First-principles data

Task: estimate the HSE06-D3(BJ)//r2SCAN+rVV10 result for the etch step (*Si)SiH3 + HF(g) → *SiH + SiH3F(g) (HF breaking the last Si-Si back bond) on Si(111) whose top-layer Si atoms each carry one H (1.15 nm² supercell) (remark: not checked against measurements).
Answer: pre-reaction adsorption energy, negative for a bound state -0.14 eV, ΔE (separated reactants → separated products) -0.70 eV, energy of the adsorbed products relative to the separated reactants, before desorption -0.87 eV and product desorption energy 0.17 eV

Q: What does r2SCAN+rVV10 give for the etch step (*O)2Si(OH)2 + HCl(g) → (*O)SiCl(OH)2 + *OH (HCl breaking the Si-O back bond) on silanol-terminated alpha-quartz SiO2 (0001) surface, 9.7 OH nm⁻², all geminal (1.44 nm² supercell) (remark: not checked against measurements)?
A: The pre-reaction adsorption energy, negative for a bound state is -0.29 eV, the E(product) − E(separated reactants) is 0.94 eV and the reaction energy from the separated reactants to the product, at the best site found is 0.33 eV.

Task: estimate the r2SCAN+rVV10 result for the reaction SiH2(g) + H* → SiH3* (insertion in a surface bond) at a surface Si atom on H-covered 4H-SiC(11-20) (1.07 nm² cell) (remark: not checked against measurements; a structure isn't fully relaxed).
Answer: adsorption energy prior to reaction, negative for binding -1.06 eV and energy of the product relative to the separated reactants -2.64 eV

Q: What does rev-vdW-DF2//r2SCAN+rVV10 give for the ligand transfer Cl* + Zn(C2H5)2 → C2H5* + ZnCl(C2H5), which hands C2H5 to a top Hf atom (originally bonded to 4 O and 3 Cl) on chlorine-terminated m-HfO2(-111) with a Cl surface density of 9.2 nm⁻² (1.31 nm² supercell) (remark: not checked against measurements; includes the strain of a crowded layer)?
A: The pre-reaction adsorption energy, negative for a bound state is -0.46 eV.

Task: estimate the rev-vdW-DF2//r2SCAN+rVV10 result for the reaction SiH3CH3(g) → SiH2CH3* + H* (dissociative adsorption) at the two atoms of one dimer (bare Si and bare Si) on clean Si(001)-(2×1) with a single subsurface Ge dopant atom just under the site (2.36 nm² supercell) (remark: not checked against measurements).
Answer: adsorption energy prior to reaction, negative for binding -0.56 eV and energy of the product relative to the separated reactants -2.12 eV

Q: What does r2SCAN+rVV10 give for the reaction N-GaMe2* + NH2 → N-GaMe(CH2)* + NH3 (hydrogen abstraction by a radical; following N-H* + GaMe3 → N-GaMe2* + CH4; the grafted Ga is bonded to one N and one NH2 of the surface) on GaN(10-10) with every surface Ga capped by one NH2 and every surface N by one H (cell area 0.99 nm²) (remark: not checked against measurements; no other adsorption site was searched)?
A: The adsorption energy prior to reaction (negative values indicate binding) is -0.23 eV.

Task: estimate the r2SCAN+rVV10 result for the reaction O-H* + SnMe4 → O-SnMe3* + CH4 (first ligand exchange) on hydroxylated β-Ga2O3(010) surface (5.8 terminal OH nm⁻², 5.8 bridging OH nm⁻²) (1.37 nm² supercell) (remark: not checked against measurements).
Answer: adsorption energy prior to reaction, negative for binding -0.65 eV, energy of the separated products relative to the separated reactants -1.08 eV, reaction energy ΔE, separated reactants → separated products, at the most favorable site found -1.20 eV, E(adsorbed products) − E(separated reactants), before desorption -1.30 eV and desorption energy of the gaseous product 0.23 eV

Q: What does RPBE//r2SCAN+rVV10 give for the etch step *Zr + *OH + HF(g) → *Zr-F + H2O(g) (HF turning OH into H2O; once the site has reacted with 1 HF) on bare monoclinic ZrO2(-111) (1.33 nm² cell) (remark: not checked against measurements; other bonds change too)?
A: The pre-reaction adsorption energy, negative for a bound state is -0.19 eV.

Q: What does r2SCAN+rVV10 give for the reaction SiH4(g) → SiH3* + H* (dissociative adsorption) at two bonded surface atoms (bare Ge and bare Ge) on otherwise hydrogen-covered germanium (110) surface (1.36 nm² supercell) (remark: not checked against measurements)?
A: The adsorption energy prior to reaction, negative for binding is -0.29 eV and the energy of the product relative to the separated reactants is -1.62 eV.

Task: estimate the rev-vdW-DF2//r2SCAN+rVV10 result for the reaction SiH4(g) → SiH3* + H* (dissociative adsorption; SiH3 goes to the In adatom and H to the In rest atom) at an adatom and the nearest rest atom (bare In and bare In) on clean InN(0001) with a 2×2 In-adatom reconstruction (1.30 nm² supercell) (remark: not checked against measurements; its electronic state is in doubt).
Answer: adsorption energy prior to reaction, negative for binding -0.32 eV

Q: What does RPBE//r2SCAN+rVV10 give for the etch step (*N)2(*NH)SiF + HF(g) → (*N)2SiF2···*NH2 (HF adding across the Si-N back bond (to *NH); biaxially strained by +4%) on NH2/NH-terminated β-Si3N4(0001) (6.0 NH2/nm², 6.0 NH/nm²) (cell area 1.62 nm²) (remark: not checked against measurements)?
A: The pre-reaction adsorption energy (negative = favorable) is -0.48 eV, the E(product) − E(separated reactants) is 0.63 eV and the reaction energy from separated reactants to product at the most favorable site found is 0.47 eV.

Q: What does ωB97M-V//r2SCAN+rVV10 give for the reaction Zn(CH3)2(g) → ZnCH3* + CH3* (dissociative adsorption; ZnCH3 goes to the P atom and CH3 to the In atom) at two bonded surface atoms (bare In and bare P) on clean InP(110) (1.47 nm² cell) (remark: not checked against measurements)?
A: The adsorption energy prior to reaction, negative for binding is -0.95 eV and the energy of the product relative to the separated reactants is -1.36 eV.